Simulation summary

DFT (r2SCAN) predicts that Al4BP5 (No. 119) (at the lattice parameters of Ga4BP5) has a ⟨d_NN⟩ of 2.267 Å and a mean distance d_avg of the 4 nearest atoms from the Al site of 2.328 Å. PBEsol+SOC predicts that Ti2Si2CrC5 (No. 156) has a net spin moment of 0.20 Bohr magnetons per atom. hybrid DFT (HSE06) gives HfTe2 (I-42d) (on the lattice of GeTe2) a computed VBM–CBM gap of 0.94 eV. DFT (PBEsol) gives Sc2SbSe (R-3m) a density of states within about 0.2 eV of the Fermi energy of 0.478 states/eV per atom and a mean Fermi velocity ⟨v_F⟩ of 4.906 10⁵ m/s. DFT (r2SCAN) gives LiAuH2S2 (Pm) a directional harmonic mean hole mass ⟨1/m_h*⟩⁻¹ of 0.376 mₑ. DFT (r2SCAN) predicts that SrMgZnSi2 (P4/nmm) has a computed VBM–CBM gap of 0.00 eV. hybrid DFT (HSE06) gives Sn2InPd3 (No. 191) (at the lattice parameters of Ni3InSn2) a density of states within about 0.2 eV of the Fermi energy of 0.161 states/eV per atom. hybrid DFT (HSE06) gives CdCu2SiSe2Te2 (No. 5) (uniaxial strain ε = -2% along [001]) a volume of 25.2 Å^3/atom. mBEEF gives Be3MgSe4 (No. 215) a ΔE_f of -0.95 eV/atom. r2SCAN+SOC gives ordered Hf0.5Zr0.5Ag4 (No. 12) a density of states within about 0.2 eV of the Fermi energy of 0.422 states/eV per atom. SevenNet-l3i5+D3(BJ) (machine-learned potential) predicts that Y2SrBaO5 (No. 1) has a volume of 16.9 Å^3/atom. MACE-MPA-0 (machine-learned potential) predicts that Cd2La2Ge (No. 63) has a ΔE_f of -0.50 eV/atom. DFT (r2SCAN) predicts that BaVCoP2 (I-4m2) has a net spin moment of 0.45 Bohr magnetons per atom. hybrid DFT (HSE06) predicts that CdPb3SeTe3 (No. 8) (under 4 GPa) has a computed lowest direct band-gap energy E_dir of 1.249 eV. DFT (r2SCAN) gives TaTi3Al8 (Cm) a ΔE_f of -0.44 eV/atom. SevenNet-l3i5 (machine-learned potential) predicts that Ti3Mo5 (Im-3m) (remark: without LO-TO splitting) has an ω_max(Γ) of 248 1/cm. SevenNet-0 (machine-learned potential) predicts that Nb5CN4 (No. 166) (under 20 GPa) has a volume of 10.5 Å^3/atom. SevenNet-l3i5 (machine-learned potential) predicts that Ti2ScB6 (No. 191) has a ΔE_f of -1.01 eV/atom. DFT (r2SCAN) gives ordered Ga0.75Al0.125In0.125As0.875Sb0.125 (No. 8) (uniaxial strain ε = -1.5% along [001]) a volume of 23.9 Å^3/atom. DFT (LDA) gives Ca2TeF2 (No. 164) ((11-20) in-plane biaxial strain of -0.5%) (remark: doubtful) a directional harmonic mean hole mass ⟨1/m_h*⟩⁻¹ of 0.567 mₑ. AM05 predicts that Hf3Ta2NbN6 (P3m1) has a density of states within about 0.4 eV of the Fermi energy of 0.285 states/eV per atom. v2-sregTM predicts that Co7Mo3W2Ti (No. 160) has a net spin moment of 0.24 Bohr magnetons per atom. hybrid DFT (HSE06) gives RhFeCrGe (No. 216) (remark: doubtful: the run may have ended in a false, metastable or unconverged electronic or spin state; without LO-TO splitting) an ω_max(Γ) of 279 1/cm. HSE06+BSE predicts that YLuLa2O6 (P-3m1) has a reflectance at 589 nm of 11.90 % and a refractive index at 589 nm of 2.054. PET-OMAD-S+D3(BJ) (machine-learned potential) gives ordered Mg0.4Zn0.6Se0.6Te0.4 (No. 8) a lowest ω_opt(Γ) (< 0 if imaginary) of 39.82 1/cm. ωB97X predicts that C14N2H6SeS (P1) (at 1.5 GPa) has a computed lowest direct band-gap energy E_dir of 6.724 eV. DFT (PBEsol) gives ordered Ta0.5Nb0.5Co2 (No. 186) (spin polarization neglected) (remark: doubtful) a unit-cell parameter c of 7.657 Å. evGW@r2SCAN gives NbBiSn2O6 (No. 146) (uniaxial strain ε = +1.5% along [11-20]) a computed lowest direct band-gap energy E_dir of 4.251 eV. DFT (r2SCAN) gives Al2Mg3Se6 (No. 146) a m_e* of 0.26 mₑ. hybrid DFT (HSE06) gives Pd4Co4W (No. 8) (remark: doubtful: it includes the strain energy of another functional's geometry) a ΔE_f of -0.05 eV/atom. rev-vdW-DF2 gives SiCl3At (No. 31) a volume of 33.7 Å^3/atom. SCAN+rVV10 gives PtO2F (No. 20) a density of states within about 0.2 eV of the Fermi energy of 0.723 states/eV per atom.